Computed values

Calculations on Zr2VCoCu2 in C2/m with PBEsol+SOC (remark: doubtful: it includes the strain energy of another functional's geometry) yield an alloy formation enthalpy from the R-3m parent compounds Zr2VCo3 and Zr2VCu3 of 14.22 meV atom⁻¹.